{"formula": "In4Sb3I3", "sg": "P2/m", "case": "-0.75% equibiaxial strain in (001)", "xc": "WC", "average volume per atom [Å³ per atom]": 32.9}